Computed values

compound & symmetry & system & theory & remark & result \\
\hline
Cd₂HgSe₂Te & P3m1 & - & PET-OMAD-S (machine-learned potential) & - & incompressibility 46 GPa \\
ordered In₀.₆₂₅Ga₀.₃₇₅P₀.₁₂₅As₀.₈₇₅ & Pmm2 & point defect Zn_Ga (next to 3 As and 1 P), site fraction 1/6 & DFT-HSE06 & doubtful: it includes the strain energy of another functional's geometry & ΔE_sub 0.92 eV \\
Sr3NiIrO6 & R-3c & In substituting for Ni, 1 in 4 & DFT-PBEsol & doubtful & ΔE_sub -2.14 eV \\
Mo₄GaGeC₂ & P6̄m2 & point defect Si_Ge, site fraction 1/4 & DFT-r2SCAN & - & electronic density of states near the Fermi level (within about 0.4 eV) 0.540 states/eV per atom \\